Calculated properties

## (001)-oriented Ca2AsH surface (space group P4/nmm), thickness t = 8.1 Å
HSE03 results
calculated lowest direct bandgap: 1.927 eV